Computed values

- (110)-oriented AlIn7P8 surface (space group F-43m, #216): the study of adsorption in HSE06+D4 (starting from r²SCAN+rVV10's structures) energy of adsorption of oxygen from D4-corrected HSE06 0.04 eV, energy of adsorption of sulfur from D4-corrected HSE06 -0.17 eV, difference in adsorption energies ΔE_ads(O) − ΔE_ads(S) from D4-corrected HSE06 0.21 eV